Computed values

1. ScAgP₂S₆ (space group #163): rev-vdW-DF2 calculated electronic band gap 1.83 eV
2. Ga2SeS (space group P63mc), sheet, 1 layer: HSE06@PBE calculated electronic band gap 3.11 eV
3. HfZrSn2S8 (space group C222): HSE06@PBE calculated electronic band gap 1.69 eV
4. V₂TaNbS₈ (space group #71): DFT-r2SCAN calculated electronic band gap 0.00 eV